DFT results

We ran r2SCAN+rVV10 on the (010) surface of In7GaSe20 in Cm and found that its E$_{surf}$ is 0.5 J/m^2.

When the (011) surface of Y3Cu11 in Immm is calculated with r2SCAN, the work function is 3.9 eV.

When B2 Dy1 Fe5 in Immm is calculated with r2SCAN, the modulus of rigidity is 103 GPa and the Young's modulus E is 258 GPa.

When As1 Sb2 Se2 in C2/m is calculated with r2SCAN+rVV10, the minimum anti-site pair energy is 0.25 eV.